Calculated properties

[PBEsol] LaRhNiP2 (Cmme): density of states within about 0.4 eV of the Fermi energy = 0.473 states/eV per atom